First-principles data

With PBEsol, we obtain for IrZn2Ge (P63/mmc) a bulk modulus of 154 GPa. Calculations on Fr2Ag3Au3S4 (P-1) with r²SCAN yield a bulk modulus of 12 GPa. With r²SCAN, we obtain for W3Ta (P4/mmm) a bulk modulus of 291 GPa. With PBEsol, we obtain for NbWMo2Si8 (P4/mmm) a bulk modulus of 213 GPa. With HSE06, we obtain for CdSnSe (P3m1) a bulk modulus of 41 GPa. With HSE03, we obtain for Si3CSn2 (Imm2) a bulk modulus of 89 GPa. Calculations on Zr2ZnN (R-3m) with PET-MAD-S 1.6 (machine-learned potential) yield a bulk modulus of 112 GPa. With PBEsol, we obtain for NaLi3Sr2Te4 (Cm) a bulk modulus of 30 GPa. With PBEsol, we obtain for Ni3PdZn4As4 (P-43m) a bulk modulus of 125 GPa. With LDA, we obtain for ordered AlAs0.75Sb0.25 (R3m) a bulk modulus of 68 GPa. With PET-OMAD-S (machine-learned potential), we obtain for Ti4N3 (Cmmm) a bulk modulus of 212 GPa. With PET-OMat-S (machine-learned potential), we obtain for Y3Ru2Ni (P4/mmm) a bulk modulus of 98 GPa. Calculations on TaVCo6 (Cmmm) with PBEsol yield a bulk modulus of 238 GPa. With PET-OMAD-S (machine-learned potential), we obtain for Mg3BeN2O (P4/mmm) a bulk modulus of 131 GPa. Calculations on Ag2Te2Se (C2/m) with r²SCAN yield a bulk modulus of 56 GPa. With PBEsol, we obtain for Pt2CuIn (Pmmm) a bulk modulus of 197 GPa.